Task: estimate the r²SCAN+rVV10 result for ZrNCl on PtTeS.
Answer: binding energy 13.0 meV/Å², spacing 3.34 Å and interface dipole -0.118 eV

Task: estimate the r²SCAN+rVV10 result for monolayer BN stacked on monolayer MoSe2.
Answer: binding energy 17.2 meV/Å², spacing 3.51 Å and interface dipole -0.163 eV